compound & space group & functional & ΔEf [eV/atom] \\
\hline
Ag3P11 & Cm, monoclinic & r²SCAN & -0.1 \\
SrMn2P2 & P-3m1 & r²SCAN & -1.0 \\